Simulation summary

According to DFT-PBEsol, triclinic MgAl4 (P-1) has an a-axis lattice constant of 2.898 angstrom, a cell length b of 5.023 angstrom and a c of 6.486 angstrom. According to DFT-PBEsol, Si substituting for In in wurtzite InAs (P63mc) (25% Si) has an a-axis lattice constant of 4.282 angstrom, a c of 6.716 angstrom, a ⟨dNN⟩ (dopant site, 4-fold coordination) of 2.485 angstrom and a lattice volume change on a per-atom basis of -5.398 %. According to DFT-PBE, the point defect Fe_Cu in monoclinic NiCuAl2 (Cm) (25% Fe) has an a-axis lattice constant of 8.923 angstrom, a cell length b of 2.892 angstrom, a c of 4.150 angstrom, a ⟨dNN⟩ (dopant site, 13-fold coordination) of 2.673 angstrom and a lattice volume change on a per-atom basis of -1.009 %. At the rev-vdW-DF2 level, hexagonal BN (P-6m2) (under -3% of biaxial strain in the (0001) plane) shows an a-axis lattice constant of 2.435 angstrom and a c of 6.464 angstrom. Experimentally, unstrained BN (α-BN, graphite type, P-6m2) has a = 2.504, c = 6.674 Å.